DFT results

Compound; Symmetry; Case; Functional; Elastic strain energy [meV/atom]; Shear stress σs [GPa]
Mg6SeTe5; P3m1; +3.6% shear strain between [1-100] and [0001]; MACE-MPA-0 (machine-learned potential); 1.433; 0.388